First-principles data

The reaction RuCp2 → C10H9Ru* + H* (by C-H scission, and then H2O leaves to the gas, taking the surface's OH with it; RuCp2 = bis(cyclopentadienyl)ruthenium) on a-MoO3 surface (4.1 OH nm⁻²) representing the native oxide of molybdenum (1.46 nm² surface unit cell, gas-phase pressure of 10 Pa) was studied in transition-state theory on HSE06-D3(BJ)//r2SCAN+rVV10 (remark: r2SCAN+rVV10 missed its lab check on sticking probabilities; a lower path may exist; a spin crossing wasn't calculated; a structure isn't fully relaxed; an electron probably moves on adsorption; an upper limit; from a constrained structure, not a true saddle; its electronic state is in doubt; one patch of a glass that a learned potential made; the adsorbed molecule is an ion; the path was followed in a higher electronic state; with estimated vibrations), where its log10 of the site-normalized net reaction rate in s⁻¹ at 150 °C, with competing channels neglected equals -10.6, its log10 of the site-normalized net reaction rate in s⁻¹ at 250 °C, with competing channels neglected equals -6.5, its log10 of the site-normalized net reaction rate in s⁻¹ at 350 °C, with competing channels neglected equals -5.0 and its log10 of the site-normalized net reaction rate in s⁻¹ at 450 °C, with competing channels neglected equals -4.2.
Within optB88-vdW//r2SCAN+rVV10, the reaction Ru(tmm)(CO)3 → C7H5O3Ru* + H* (by C-H scission, and then H2O leaves to the gas; Ru(tmm)(CO)3 = tricarbonyl(trimethylenemethane)ruthenium) at a full inhibitor layer of aniline (bound by aniline + OH* → C6H6N* + H2O; 3.6 per nm²), less one molecule per cell, on Co native oxide surface model: wurtzite CoO(0001), 5.7 OH/nm², all bridging (1.40 nm² of surface per supercell) (remark: not checked against measurements; an unconfirmed saddle; this method nearly closes the oxide's gap) is found to have a transition-state energy relative to the separated reactants of 0.35 eV, an activation barrier from the adsorbed state of 1.15 eV and a change in transition-state energy due to the inhibitor (inhibited − uninhibited, most favorable site on each) of 0.15 eV.
The reaction [C2H5O]* + HfCl4 → Cl* + [C2H5O]HfCl3 at a full inhibitor layer of ethanol (bound by EtOH → C2H5O* + ½ H2; 7.8 per nm²), less one molecule per cell, on distorted cubic TaN(100), bare (1.54 nm² of surface per supercell) was studied in r2SCAN+rVV10 (remark: an unconfirmed saddle; the ideal slab's distortion is peculiar to this cell), where its Hf–O distance between the reacting atoms in the transition state equals 3.04 Å, its Cl–Ta distance between the reacting atoms in the transition state equals 3.58 Å, its Hf–Cl distance between the reacting atoms in the transition state equals 2.31 Å and its O–Ta distance between the reacting atoms in the transition state equals 2.20 Å.
The reaction O-H* + HfCp(OMe)3 → O-Hf(C5H5)(OMe)2* + MeOH (HfCp(OMe)3 = (cyclopentadienyl)trimethoxohafnium) at a full inhibitor layer of (dimethylamino)trimethylsilane (bound by SiMe3(NMe2) + H* → SiC3H9* + C2H7N; 2.5 per nm²), less one molecule per cell, on non-crystalline HfO2 with 6.7 surface OH groups per square nanometer (1.19 nm² surface unit cell, gas-phase pressure of 10 Pa) was studied in transition-state theory on ωB97M-V//r2SCAN+rVV10 (remark: not checked against measurements; one patch of a glass that a learned potential made; with estimated vibrations), where its Arrhenius E_a of the reaction from the adsorbed state at 250 °C equals 0.99 eV, its base-10 logarithm of the unimolecular rate constant from the adsorbed state in s⁻¹ at 250 °C equals 3.5 and its log10 of the fraction of impinging molecules that react at 250 °C equals -3.9.
The initial uptake of MoO2Cl2 with no inhibitor on bare Mo(110) versus hydroxylated hexagonal La2O3(0001), with 10.0 OH per nm² (partial pressure of the precursor: 10 Pa) was studied in transition-state theory on optB88-vdW//r2SCAN+rVV10 (no better than guessing on published processes) (remark: r2SCAN+rVV10 missed its lab check on sticking probabilities; first steps on ideal surfaces, not a film's selectivity; the limits are for a further step that takes 1 s or no time; the slab has a lower form; this approach missed its lab check on selectivity; uptake on La2O3 may be too high; uptake on Mo(110) may be too high), where its log10 uptake-rate ratio, Mo(110) over La2O3, at 550 °C (lower bound) equals 0.0 and its upper limit of log10 of the uptake rate on Mo(110) over that on La2O3 at 550 °C equals 1.6.
Within transition-state theory on HSE06-D3(BJ)//r2SCAN+rVV10, the reaction O-H* + SiMe3(NMe2) → O-SiMe3* + HNMe2 (SiMe3(NMe2) = (dimethylamino)trimethylsilane) on non-crystalline Ta2O5 with 4.7 surface OH groups per square nanometer (1.27 nm² surface unit cell, gas-phase pressure of 10 Pa) (remark: r2SCAN+rVV10 missed its lab check on sticking probabilities; a lower path may exist; one patch of a glass that a learned potential made; the slab has a lower form) is found to have a log10 of the site-normalized net reaction rate in s⁻¹ at 150 °C, with competing channels neglected of 4.2, a log10 of the site-normalized net reaction rate in s⁻¹ at 250 °C, with competing channels neglected of 3.3, a log10 of the site-normalized net reaction rate in s⁻¹ at 350 °C, with competing channels neglected of 2.3 and a log10 of the site-normalized net reaction rate in s⁻¹ at 450 °C, with competing channels neglected of 1.5.
The reaction N-H* + Ru(tmm)(CO)3 → N-Ru(CO)3(tmm·H)* (Ru(tmm)(CO)3 = tricarbonyl(trimethylenemethane)ruthenium) on β-Si3N4(0001) surface terminated with 6.0 Si-H and 6.0 NH groups per nm² (1.50 nm² surface unit cell, gas-phase pressure of 10 Pa) was studied in transition-state theory on HSE06-D3(BJ)//r2SCAN+rVV10 (remark: r2SCAN+rVV10 missed its lab check on sticking probabilities; with estimated vibrations), where its log10 of the site-normalized net reaction rate in s⁻¹ at 150 °C, with competing channels neglected equals -28.8, its log10 of the site-normalized net reaction rate in s⁻¹ at 250 °C, with competing channels neglected equals -23.6, its log10 of the site-normalized net reaction rate in s⁻¹ at 350 °C, with competing channels neglected equals -20.1 and its log10 of the site-normalized net reaction rate in s⁻¹ at 450 °C, with competing channels neglected equals -17.5.
Within transition-state theory on rev-vdW-DF2//r2SCAN+rVV10, the reaction Ru(EtCp)* + H2 → RuH* + EtCpH on methylated amorphous SiO2 (a model of SiOCH), with 2.8 Si-CH3 and 1.4 OH per nm², carrying the product of O-H* + Ru(EtCp)(NC4H4) → O-Ru(EtCp)* + pyrrole (1.45 nm² surface unit cell, gas-phase pressure of 10 Pa) (remark: not checked against measurements; from a constrained structure, not a true saddle; one patch of a glass that a learned potential made; the reference surface relaxed to a lower form; the slab may have a lower form; with estimated vibrations) is found to have a log10 of the fraction of impinging molecules that react at 250 °C of -30.2.
Within transition-state theory on optB88-vdW//r2SCAN+rVV10, Mo(CO)6 adsorbed on a full inhibitor layer of octylphosphonic acid (bound by OctPO3H2 → PC8H18O3* + ½ H2; 5.0 per nm²), less one molecule per cell, on TiN (100), bare (1.78 nm² surface unit cell, gas-phase pressure of 10 Pa) (remark: not checked against measurements; with estimated vibrations) is found to have a log10 θ_eq of the intact molecule at 250 °C, neglecting reactions of -6.7.
H2 adsorbed on a full inhibitor layer of 1,3-dimethylimidazol-2-ylidene (bound by IMe → C5H7N2* + ½ H2; 3.8 per nm²) on pristine Ru(0001) (1.57 nm² of surface per supercell) was studied in optB88-vdW//r2SCAN+rVV10 (remark: r2SCAN+rVV10 missed its lab check on layers' densities and losses), where its E_ads of the molecule (negative = bound) equals -0.08 eV.
Within rev-vdW-DF2//r2SCAN+rVV10, the reaction Si2Cl6 → Si2Cl5* + Cl* at a full inhibitor layer of butanethiol (bound by BuSH → C4H9S* + ½ H2; 6.1 per nm²), less one molecule per cell, on pristine W(110) (1.48 nm² of surface per supercell) (remark: not checked against measurements; other bonds change too; the inhibitors move aside, over an unknown barrier; the reference layer relaxed to a lower form) is found to have a final-state energy with products adsorbed, relative to reactants at infinite separation of -0.19 eV.
H2O adsorbed on a full inhibitor layer of bis(dimethylamino)dimethylsilane (bound by SiMe2(NMe2)2 → SiC4H12N* + C2H6N*; 1.3 per nm²) on bare C54-phase TiSi2(001) (1.57 nm² of surface per supercell) was studied in transition-state theory on r2SCAN+rVV10 (remark: this method missed its lab check on layers' densities and losses; the slab has a lower form), where its Arrhenius activation energy for molecular desorption (250 °C) equals 0.69 eV, its log10 of the pre-exponential for desorption of the adsorbed molecule without reaction, in s⁻¹, at 250 °C equals 15.8, its log10 of the rate coefficient for molecular desorption in s⁻¹ at 150 °C equals 7.5, its log10 of the rate coefficient for molecular desorption in s⁻¹ at 250 °C equals 9.1, its log10 of the rate coefficient for molecular desorption in s⁻¹ at 350 °C equals 10.2 and its log10 of the rate coefficient for molecular desorption in s⁻¹ at 450 °C equals 10.9.
The reaction PH2(tBu) → PH(tBu)* + H* (PH2(tBu) = (tert-butyl)phosphine) on H-terminated Ge(100)-(2×1), one H per surface dimer atom (1.28 nm² surface unit cell, gas-phase pressure of 10 Pa) was studied in transition-state theory on optB88-vdW//r2SCAN+rVV10 (remark: r2SCAN+rVV10 missed its lab check on sticking probabilities), where its Arrhenius E_a of the reaction from the adsorbed state at 250 °C equals 0.92 eV, its base-10 logarithm of the unimolecular rate constant from the adsorbed state in s⁻¹ at 250 °C equals 3.1, its log10 of the backward rate constant (s⁻¹) at 250 °C equals 3.9 and its log10 of the forward rate per site in s⁻¹ at 250 °C, ignoring the reverse reaction equals -5.6.
Within transition-state theory on rev-vdW-DF2//r2SCAN+rVV10, the reaction MoCl5 → MoCl5* (between the inhibitors) at a full inhibitor layer of aniline (bound by aniline → C6H6N* + ½ H2; 3.7 per nm²) on bare Cu(110) (1.08 nm² cell, gas at 10 Pa) (remark: not checked against measurements; each molecule is taken to wait as the bound ion; from a constrained structure, not a true saddle; the adsorbed precursor is ionized, so this holds only at about one per cell; the product can fall back, so it assumes a further step that takes 1 s; the top may be a constrained point on the way into the layer; with estimated vibrations) is found to have a log10 of the site-normalized net reaction rate in s⁻¹ at 250 °C, with competing channels neglected of -5.6, a log10 of the site-normalized net reaction rate in s⁻¹ at 400 °C, with competing channels neglected of -7.6 and a log10 of the site-normalized net reaction rate in s⁻¹ at 550 °C, with competing channels neglected of -8.8.
Within transition-state theory on r2SCAN+rVV10, the reaction [C6H17N2Si]* + Ru(tmm)(CO)3 → [C6H17N2Si]Ru(tmm)(CO)2* + CO (Ru(tmm)(CO)3 = tricarbonyl(trimethylenemethane)ruthenium) at a full inhibitor layer of bis(dimethylamino)dimethylsilane (bound by SiMe2(NMe2)2 → SiC6H17N2* + ½ H2; 2.0 per nm²) on pristine Mo(110) (1.54 nm² surface unit cell, gas-phase pressure of 10 Pa) (remark: not checked against measurements; an upper limit; from a constrained structure, not a true saddle; the true top may be higher; with estimated vibrations) is found to have a base-10 logarithm of the unimolecular rate constant from the adsorbed state in s⁻¹ at 250 °C of -6.3.
The initial uptake of bis(hexafluoroacetylacetonato)copper with no inhibitor on bare Ru(0001) versus amorphous SiO2 with 4.1 OH per nm² (precursor at 10 Pa) was studied in transition-state theory on optB88-vdW//r2SCAN+rVV10 (no better than guessing on published processes) (remark: r2SCAN+rVV10 missed its lab check on sticking probabilities; first steps on ideal surfaces, not a film's selectivity; one patch of a glass that a learned potential made; the slab has a lower form; this approach missed its lab check on selectivity; uptake on Ru(0001) may be too high), where its base-10 logarithm of the uptake rate on Ru(0001) relative to SiO2 at 250 °C equals 1.2 and its base-10 logarithm of the uptake rate on Ru(0001) relative to SiO2 at 350 °C equals 1.8.
Within optB88-vdW//r2SCAN+rVV10, H2 adsorbed on Cu2O(100) with 5.6 bridging OH per nm² (a model of copper's native oxide), carrying the product of Mo(C6H6)2 → C12H11Mo* + H* (by C-H scission) (1.43 nm² cell) (remark: not checked against measurements; the precursor's own reaction is doubtful) is found to have an E_ads of the molecule (negative = bound) of -0.13 eV.
Within transition-state theory on r2SCAN+rVV10, the reaction [C6H6N]* + Ru(tmm)(CO)3 → [C6H6N]Ru(tmm)(CO)2* + CO (Ru(tmm)(CO)3 = tricarbonyl(trimethylenemethane)ruthenium) at a full inhibitor layer of aniline (bound by aniline → C6H6N* + H*; 3.6 per nm²) on bare CoSi2(111) slab with a Si-Co-Si top trilayer (1.10 nm² surface unit cell, gas-phase pressure of 10 Pa) (remark: not checked against measurements; from a constrained structure, not a true saddle; the final products' energy is unknown; with estimated vibrations) is found to have a log10 of the site-normalized net reaction rate in s⁻¹ at 150 °C, with competing channels neglected of -60.3, a log10 of the site-normalized net reaction rate in s⁻¹ at 250 °C, with competing channels neglected of -49.3 and a log10 of the site-normalized net reaction rate in s⁻¹ at 350 °C, with competing channels neglected of -41.9.
Within rev-vdW-DF2//r2SCAN+rVV10, MoO2Cl2 adsorbed on a full inhibitor layer of butanethiol (bound by BuSH → C4H9S* + ½ H2; 7.0 per nm²) on bare Rh(111) (0.99 nm² cell) (remark: not checked against measurements; its electronic state is in doubt; r2SCAN+rVV10's magnetism here may be an artefact) is found to have an E_ads of the molecule (negative = bound) of -0.42 eV.
Within HSE06-D3(BJ)//r2SCAN+rVV10, the reaction Ru(PhEt)(Et-chd) → Ru(PhEt)* + Et-chd (Ru(PhEt)(Et-chd) = (1-ethyl-1,4-cyclohexadiene)(ethylbenzene)ruthenium) on amorphous Si2N2O surface model with NH2, OH and NH groups at respective areal densities of 1.7, 3.4 and 3.4 nm⁻² (1.18 nm² of surface per supercell) (remark: not checked against measurements; its edge-sharing tetrahedra may be unusually reactive; one patch of a glass that a learned potential made; the slab has a lower form) is found to have a ΔE_rxn (separated reactants → separated products) of 1.57 eV.
HfCl4 adsorbed on a full inhibitor layer of trimethoxy(propyl)silane (bound by Si(nPr)(OMe)3 + H* → SiC5H13O2* + CH4O; 2.0 per nm²) on amorphous WO3 with an OH density of 4.1 nm⁻², as a model of native W oxide (1.46 nm² of surface per supercell) was studied in transition-state theory on HSE06-D3(BJ)//r2SCAN+rVV10 (remark: not checked against measurements; one patch of a glass that a learned potential made; with estimated vibrations), where its Arrhenius activation energy for molecular desorption (250 °C) equals 0.89 eV, its log10 of the rate coefficient for molecular desorption in s⁻¹ at 150 °C equals 7.0, its log10 of the rate coefficient for molecular desorption in s⁻¹ at 250 °C equals 9.0 and its log10 of the rate coefficient for molecular desorption in s⁻¹ at 350 °C equals 10.4.
The reaction O-H* + MoO2(acac)2 → O-MoO2(acac)* + Hacac (MoO2(acac)2 = bis(acetylacetonato)dioxomolybdenum) at a full inhibitor layer of acetic acid (bound by AcOH + OH* → C2H3O2* + H2O; 5.4 per nm²), less one molecule per cell, on non-crystalline Al2O3 with 7.2 surface OH groups per square nanometer (1.11 nm² surface unit cell, gas-phase pressure of 10 Pa) was studied in transition-state theory on HSE06-D3(BJ)//r2SCAN+rVV10 (remark: not checked against measurements; one patch of a glass that a learned potential made; the inhibitors move aside, over an unknown barrier; the reference layer relaxed to a lower form; the slab has a lower form; with estimated vibrations), where its log10 of the site-normalized net reaction rate in s⁻¹ at 150 °C, with competing channels neglected equals -21.5, its log10 of the site-normalized net reaction rate in s⁻¹ at 250 °C, with competing channels neglected equals -18.3 and its log10 of the site-normalized net reaction rate in s⁻¹ at 350 °C, with competing channels neglected equals -16.1.